Simulation summary

formula, case, method, remark, result
tungsten substituting for indium near the interface of amorphous HfO2 on amorphous In3GaZn2O8, "0.7 Å into the amorphous In3GaZn2O8 from interface 2, at a site bonded to 6 O", TASK, one site in one model; includes a wider rearrangement of the stack; not converged with the cell's size, "spacing of the (q/q−1) and (q+1/q) charge transition levels, U_eff = ε(q/q−1) − ε(q+1/q), at q = +2 -1.53 eV"
V_Si near the nitrided SiO2/4H-SiC interface on the polar faces, "3.8 Å into the 4H-SiC from interface 2, the C face, (000-1), of 4H-SiC against nitrided SiO2, at a site bonded to 4 C", TASK, one site in one model; the same calculation in HSE06 missed its lab check, "spacing of the (q/q−1) and (q+1/q) charge transition levels, U_eff = ε(q/q−1) − ε(q+1/q), at q = -2 0.46 eV; spacing of the (q/q−1) and (q+1/q) charge transition levels, U_eff = ε(q/q−1) − ε(q+1/q), at q = -3 0.61 eV"
H interstitial near the amorphous Al2O3/amorphous SiO2 interface, "4.3 Å into the amorphous SiO2 from interface 2, bonded to 1 O at charge +1, bonded to 1 Si at charge -1", hybrid DFT (HSE06), "one site in one model; its rebonding leaves an atom further out short of a bond; the H stays a proton, with its electrons on the stack's own atoms; its depth differs with its charge; this method missed its lab check", "spacing of the (q/q−1) and (q+1/q) charge transition levels, U_eff = ε(q/q−1) − ε(q+1/q), at q = 0 -1.13 eV"
interstitial oxygen near the interface between HfO2 and Ge(001), "1.1 Å into the Ge from interface 1, the upper (001) face of Ge against HfO2, bonded to 2 Ge at charge +2, bonded to 1 Ge + 1 Hf at charge -2", DFT (r2SCAN), one site in one model; includes a wider rearrangement of the stack; its rebonding leaves an atom further out short of a bond; not converged with the cell's size; its depth differs with its charge; the same calculation in HSE06 missed its lab check, "spacing of the (q/q−1) and (q+1/q) charge transition levels, U_eff = ε(q/q−1) − ε(q+1/q), at q = 0 1.62 eV; spacing of the (q/q−1) and (q+1/q) charge transition levels, U_eff = ε(q/q−1) − ε(q+1/q), at q = -1 -1.04 eV"
O interstitial near the amorphous Al2O3/amorphous In3GaZn2O8 interface, "2.4 Å into the amorphous In3GaZn2O8 from interface 1, bonded to 2 Ga + 1 O at charge +2, bonded to 2 Ga + 1 Zn at charge -2", TASK, one site in one model; the defect moves or rebonds away from this site; its depth differs with its charge; the same calculation in HSE06 missed its lab check, "spacing of the (q/q−1) and (q+1/q) charge transition levels, U_eff = ε(q/q−1) − ε(q+1/q), at q = 0 0.39 eV"
O interstitial near the amorphous Al2O3/amorphous InGaZnO4 interface, "6.0 Å into the amorphous InGaZnO4 from interface 2, bonded to 2 O at charge +2, bonded to 1 Ga + 3 In + 1 Zn at charge -2", HISS, one site in one model; the defect moves or rebonds away from this site; not converged with the cell's size; the same calculation in HSE06 missed its lab check, "spacing of the (q/q−1) and (q+1/q) charge transition levels, U_eff = ε(q/q−1) − ε(q+1/q), at q = 0 1.42 eV"
interstitial O near the interface of Al2O3 on GaN(0001), "5.4 Å into the GaN from interface 2, the N face, (000-1), of GaN against Al2O3, bonded to 4 Ga at charge +2, bonded to 2 Ga + 1 N at charge 0", TASK, one site in one model; includes a wider rearrangement of the stack; the defect moves or rebonds away from this site; the same calculation in HSE06 missed its lab check, "spacing of the (q/q−1) and (q+1/q) charge transition levels, U_eff = ε(q/q−1) − ε(q+1/q), at q = +1 0.25 eV"
V_O near the a-SiO2/β-Ga2O3(010) interface, "2.4 Å into the β-Ga2O3 from interface 1, at a site bonded to 4 Ga", TASK, one site in one model; the same calculation in HSE06 missed its lab check, "spacing of the (q/q−1) and (q+1/q) charge transition levels, U_eff = ε(q/q−1) − ε(q+1/q), at q = +1 -0.76 eV"